DFT results

orthorhombic CoFeB₂ [Pmn2₁, no. 31] by PET-OMat-S (machine-learned potential) -> arithmetic mean of the Voigt and Reuss shear moduli 139.4 GPa, Young's modulus E in the Hill approximation 357.9 GPa, ν_VRH 0.284, aggregate compressional wave velocity VP 8.007 km/s, polycrystalline transverse sound velocity 4.399 km/s, Debye temperature derived from elastic moduli 734.3 K
orthorhombic Ni₄SbPAs₂ [Pmm2, no. 25], 1/1 superlattice by DFT-PBEsol -> mean interatomic distance between antimony and its 6 nearest neighbouring atoms 2.536 Å
orthorhombic W₂NbTaC₂N₂ [Pmm2, no. 25], 1/1 superlattice by DFT-PBEsol -> E_f -0.8 eV per atom
indium(II) selenide, 2D sheet, 180°-twisted bilayer, Se-on-Se stacking by r²SCAN+rVV10 -> electron affinity 4.4 eV
hexagonal MoWSe₂S₂ [P6̄m2, no. 187], 2/2 superlattice by r²SCAN+rVV10 -> electron effective mass m* 0.58 m0
BiScSe₂Te, 2D sheet, bilayer, parallel stacking, Te above subsurface Se by PBE+D3(BJ) (remark: doubtful) -> ionisation energy 6.2 eV
trigonal In₆AsPSb₄ [P3m1, no. 156], 1/1 superlattice by PET-OMAD-S (machine-learned potential) -> mean atomic volume 32 Å³/atom
orthorhombic SiGe [Pmma, no. 51], 2/2 superlattice by SevenNet-0 (machine-learned potential) -> bulk modulus K 68 GPa
orthorhombic PtPdTi₂GeSi [Pmm2, no. 25], 1/1 superlattice by revTPSS -> E_f -0.7 eV per atom
BiSbSeTe2, sheet, two layers, parallel, Te over Sb by r²SCAN+D3(BJ) -> unit-cell parameter a 4.235 Å, mean nearest-neighbour (NN) spacing 3.010 Å, distance between the outermost atomic planes 17.57 Å, interlayer separation d (center to center) 10.42 Å
boron monophosphide, 2D sheet, bilayer, 0° twist, B atop B by DFT-HSE06 -> electron affinity 4.4 eV
monoclinic Mg₃CdSe₄ [Cm, no. 8] by DFT-r2SCAN -> hole effective mass mh* harmonically averaged over directions 0.743 m0
monoclinic Y₂AgRbF₈ [P2₁/m, no. 11], 2/2 superlattice by DFT-PBEsol -> mean atomic volume 15 Å³/atom
Mo2TeSSe2 [R3m], 1 + 1 superlattice by LAK -> hole effective mass mh* harmonically averaged over directions 0.842 m0
tetragonal Nb₂Ta₂CN₂ [I4̄m2, no. 119], 1/1 superlattice by PET-OMat-S (machine-learned potential) -> bulk modulus K 288 GPa
orthorhombic PdNiGe₂ [Pmn2₁, no. 31], 2/2 superlattice by DFT-PBE -> mass per unit volume 8.469 g/cc, mean nearest-neighbour (NN) spacing 2.430 Å, unit-cell parameter a 3.572 Å, b-axis lattice constant 11.18 Å, lattice parameter c 6.095 Å, mean interatomic distance between nickel and its 10 nearest neighbouring atoms 2.628 Å
triclinic ZrHfCl₈ [P1̄, no. 2], 2/2 superlattice by r²SCAN+D3(BJ) -> mass per unit volume 3.396 g/cc, mean nearest-neighbour (NN) spacing 2.380 Å, unit-cell parameter a 6.300 Å, b-axis lattice constant 7.335 Å, lattice parameter c 11.93 Å, mean interatomic distance between zirconium and its 6 nearest neighbouring atoms 2.498 Å
rhombohedral W₆MoTa [R3̄m, no. 166], 1/1 superlattice by revPBE (remark: doubtful: it includes the strain energy of another functional's geometry) -> E_f 0.0 eV per atom
NbS2, sheet, two layers, parallel, S over S by PBE+D3(BJ) -> unit-cell parameter a 3.306 Å, mean nearest-neighbour (NN) spacing 2.467 Å, distance between the outermost atomic planes 9.512 Å, interlayer separation d (center to center) 6.375 Å
monoclinic NiCoFe₂B₄ [Pm, no. 6], 2/2 superlattice by DFT-PBEsol -> magnetization M 0.2 μB per atom
hexagonal GaInO3 [P63/mmc] by DFT-PBEsol -> E_f -1.8 eV per atom
vanadium(IV) sulfide, 2D sheet, bilayer, 180° twist, S above a hollow site by PBE+D3(BJ) -> work function Φ 6.0 eV
HgZnSe2 [R3m] by DFT-PBE -> E_f -0.4 eV per atom
tetragonal WFe [P4/mmm, no. 123], 3/3 superlattice by DFT-PBEsol -> direction-averaged ρλ 9.935 10⁻¹⁶ Ω m², ρλ perpendicular to the c-axis 9.525 10⁻¹⁶ Ω m², ρ × λ parallel to the c axis 10.87 10⁻¹⁶ Ω m²